Simulation summary

BEEF-vdW predicts that neutral hydrogen at an interstitial site in Y-Ag-Ga compound Y2AgGa9 (P4/mmm, tetragonal) (24-atom host supercell) has a density of states within about 0.4 eV of the Fermi energy of 0.331 states/eV per atom.
r²SCAN gives the niobium tungsten molybdenum sulfide NbW2Mo2S10 (Cm, monoclinic) a density of states within about 0.4 eV of the Fermi energy of 0.228 states/eV per atom.